Computed values

| Compound | Symmetry | System | Method | Remark | Result |
|---|---|---|---|---|---|
| orthorhombic Hf0.5Zr0.5O2(100) on amorphous SiO2 | - | Zr atom (bonded to 1 F at 2.13 Å and 6 O at 2.13 to 2.34 Å; bonded to the added F; 1.6 Å into the orthorhombic Hf0.5Zr0.5O2 from the interface) at an O vacancy with added F (charge 0; spin moment 1 μB; 0.7 Å into the orthorhombic Hf0.5Zr0.5O2 from the interface) in a stack | r2SCAN ΔSCF on HSE06 geometries | atoms' shifts narrowly missed their lab check; one small model of the interface; the alloy is an ordered stand-in; the mean of any spin-split line | Zr 3d BE shift with respect to the mean line of pristine o-Hf0.5Zr0.5O2 -1.55 eV |
| w-AlN | - | V_N–Zr_Al complex, charge -2, atom: Zr with 4 N at 2.16 to 2.89 Å and 3 Al at 2.70 to 2.78 Å, part of the defect | PBEsol ΔSCF on r2SCAN geometries | such values missed their lab check, which had only other elements | Zr 3d core-level binding energy shift relative to substitutional Zr on the Al site in charge state +1 -3.78 eV |
| o-Hf0.5Zr0.5O2(100) on a-Al2O3 | - | Zr atom (bonded to 6 O at 2.01 to 2.24 Å; 2.4 Å from the defect's centre; 1.5 Å into the orthorhombic Hf0.5Zr0.5O2 from the interface) at an O vacancy (charge +2; at the interface) in a stack | r2SCAN ΔSCF on HSE06 geometries | atoms' shifts narrowly missed their lab check; one small model of the interface; the alloy is an ordered stand-in | Zr 3d BE shift with respect to the mean line of pristine o-Hf0.5Zr0.5O2 0.25 eV |
| a-ZrO2 on a-Al2O3 | - | Zr atom (bonded to 6 O at 2.04 to 2.31 Å; 2.5 Å from the defect's centre; 4.1 Å into the amorphous ZrO2 from the interface) at an O vacancy (charge +2; 5.6 Å into the amorphous ZrO2 from the interface) in a stack | HSE06 ΔSCF | atoms' shifts narrowly missed their lab check; one small model of the interface; includes a wider rearrangement of the stack | Zr 3d core-level shift with respect to the mean binding energy in the interior of a-ZrO2 without the defect 0.54 eV |
| (001) silicon with Hf0.5Zr0.5O2 over an interlayer of SiO2 | - | Zr atom (bonded to 6 O at 1.94 to 2.64 Å; 4.2 Å from the defect's centre; 4.7 Å into the amorphous Hf0.5Zr0.5O2 from the SiO2/Hf0.5Zr0.5O2 interface nearest the channel's upper face) at interstitial H (charge +1; 1.4 Å into the amorphous Hf0.5Zr0.5O2 from the SiO2/Hf0.5Zr0.5O2 interface nearest the channel's lower face) in a stack | HSE06 ΔSCF | atoms' shifts narrowly missed their lab check; one small model of the interface; a final state kept from drawing electrons into an empty level | Zr 3d core-level shift with respect to the mean binding energy in the interior of a-Hf0.5Zr0.5O2 without the defect -0.02 eV |
| sapphire (Al2O3) | - | Zr_Al–Ga_Al complex, charge -1, atom: Zr with 6 O at 2.05 to 2.18 Å and 1 Ga at 2.52 Å, part of the defect | HSE06 ΔSCF on r2SCAN geometries | such values missed their lab check, which had only other elements | Zr 3d core-level binding energy shift relative to substitutional Zr on the Al site in charge state +1 -3.59 eV |
| a-ZrO2 on a-SiO2 | - | Zr atom (bonded to 5 O at 1.93 to 2.17 Å; 2.0 Å from the defect's centre; 1.4 Å into the amorphous ZrO2 from the interface) at an O vacancy (charge +2; 0.3 Å into the amorphous ZrO2 from the interface) in a stack | PBEsol ΔSCF on HSE06 geometries | atoms' shifts narrowly missed their lab check; one small model of the interface; includes a wider rearrangement of the stack; atoms move off their sites | Zr 3d core-level shift with respect to the mean binding energy in the interior of a-ZrO2 without the defect 0.73 eV; initial-state contribution to the Zr 3d core-level shift relative to the mean line position inside defect-free amorphous ZrO2 0.62 eV; Zr 3d final-state shift, referenced to the mean peak position in the interior of the pristine amorphous ZrO2 0.11 eV |
| m-HfO2 | - | Cu_i–Zr_Hf complex, charge +3, atom: Zr with 7 O at 2.04 to 2.32 Å, part of the defect | HSE06 ΔSCF on r2SCAN geometries | such values missed their lab check, which had only other elements | Zr 3d core-level binding energy shift relative to substitutional Zr on the Hf site in charge state 0 0.75 eV |
| monoclinic ZrO2 | - | V_O–La_Zr complex, charge -1, on the O site with 3 Zr at 2.05 to 2.16 Å, atom: Zr with 6 O at 2.05 to 2.31 Å, 2.2 Å from the defect | PBEsol ΔSCF on r2SCAN geometries | such values missed their lab check, which had only other elements; less sure, as charge may have moved towards the hole | Zr 3d binding energy shift with respect to the pristine bulk -1.33 eV |
| cubic Y2O3 | Ia-3 | Zr on Y's site next to a vacancy of Y, charge -2, on the Y site with 6 O at 2.28 Å and the Y site with 6 O at 2.25 to 2.33 Å, atom: Zr with 6 O at 1.99 to 2.29 Å, part of the defect | PBEsol ΔSCF on r2SCAN geometries | such values missed their lab check, which had only other elements | Zr 3d core-level binding energy shift relative to substitutional Zr on the Y site in charge state +1 -1.04 eV |
| HfZrO4 | Pc | La on Hf's site next to Y on Hf's site, polar orthorhombic phase, Hf and Zr in alternate (001) planes, charge 0, atom: Zr with 7 O at 2.04 to 2.51 Å, 3.7 Å from the defect | PBEsol ΔSCF on r2SCAN geometries | such values missed their lab check, which had only other elements | Zr 3d binding energy shift with respect to the pristine bulk 0.27 eV |